Calculated properties

compound & symmetry & system & theory & remark & result \\
\hline
(11-20)-oriented ordered Mg0.25Hg0.75Te surface & R3m & t_film = 9.2 Å & HSE06 hybrid DFT & doubtful: it includes the strain energy of another functional's geometry & E_surf 0.2 J/m² \\
ZrIn2Ga & P4/mmm & neutral V_Ga, 32 atoms/cell & HSE06 hybrid DFT & - & density of states N(E) averaged over approximately EF ± 0.4 eV 0.369 states/eV per atom \\
Ti6PdIn & Pm-3 & neutral V_In, vs. pure elements, 32 atoms/cell & MACE-MPA-0 (machine-learned potential) & - & defect formation energy 2.7 eV \\
Ti2Ag & I4/mmm & Na_Ti, site fraction 1/18 & HSE06 hybrid DFT & - & ΔE_sub 2.5 eV \\
Ba2LaTaO6 & R-3 & Sr_Ta, site fraction 1/4 & DFT (PBEsol) & - & ΔE_sub 9.2 eV \\
RuOsTe4 & P2/m & Sb_Os, site fraction 1/4 & DFT (PBEsol) & - & calculated occupied-unoccupied gap 0.000 eV \\
Ta2W2Mo & R-3m & - & OFR2 & doubtful: it includes the strain energy of another functional's geometry & formation energy per atom -0.1 eV atom⁻¹ \\
YCuW2O8 & P2/c & Ti_Y, site fraction 1/4 & DFT (PBEsol) & doubtful & calculated largest gap near EF 0.509 eV \\